Computed values

compound  system  method  remark  result
amorphous Al2O3 with 7.2×10¹⁴ OH/cm²  bis(ethylcyclopentadienyl)ruthenium adsorbed on a full inhibitor layer of (dimethylamino)trimethylsilane (bound by SiMe3(NMe2) + H* → SiC3H9* + C2H7N; 2.7 per nm²), lateral cell area: 1.11 nm²  transition-state theory on rev-vdW-DF2//r2SCAN+rVV10  not checked against measurements; one patch of a glass that a learned potential made; the slab has a lower form; with estimated vibrations  Arrhenius activation energy for molecular desorption (250 °C) 0.60 eV; log10 of the molecular desorption rate constant in s⁻¹ at 150 °C 11.1; log10 of the molecular desorption rate constant in s⁻¹ at 250 °C 12.5
amorphous Ta2O5 with 4.7×10¹⁴ OH/cm²  Mo(CO)6 adsorbed, lateral cell area: 1.27 nm²  transition-state theory on rev-vdW-DF2//r2SCAN+rVV10  not checked against measurements; one patch of a glass that a learned potential made; the slab has a lower form  Arrhenius activation energy for molecular desorption (250 °C) 0.50 eV; log10 of the molecular desorption rate constant in s⁻¹ at 150 °C 11.3; log10 of the molecular desorption rate constant in s⁻¹ at 250 °C 12.5
amorphous Si3N4 surface with 4.3 NH2 nm⁻² and 4.3 NH nm⁻²  bis(ethylcyclopentadienyl)ruthenium adsorbed on a full inhibitor layer of CF3COOH (bound by CF3COOH + NH2* → C2O2F3* + NH3; 3.4 per nm²), lateral cell area: 1.16 nm²  transition-state theory on optB88-vdW//r2SCAN+rVV10  not checked against measurements; one patch of a glass that a learned potential made; the slab has a lower form; with estimated vibrations  Arrhenius activation energy for molecular desorption (250 °C) 0.85 eV; log10 of the molecular desorption rate constant in s⁻¹ at 150 °C 8.1; log10 of the molecular desorption rate constant in s⁻¹ at 250 °C 10.1; log10 of the molecular desorption rate constant in s⁻¹ at 350 °C 11.4
Ru (0001), bare  triethylaluminium adsorbed on a full inhibitor layer of (dimethylamino)trimethylsilane (bound by SiMe3(NMe2) → SiC5H14N* + ½ H2; 1.9 per nm²), lateral cell area: 1.57 nm²  transition-state theory on r2SCAN+rVV10  not checked against measurements; the inhibitors move aside, over an unknown barrier; with estimated vibrations  Arrhenius activation energy for molecular desorption (250 °C) 0.93 eV; log10 of the desorption prefactor of the molecularly adsorbed species in s⁻¹ at 250 °C 19.9; log10 of the molecular desorption rate constant in s⁻¹ at 150 °C 8.8; log10 of the molecular desorption rate constant in s⁻¹ at 250 °C 11.0; log10 of the molecular desorption rate constant in s⁻¹ at 350 °C 12.4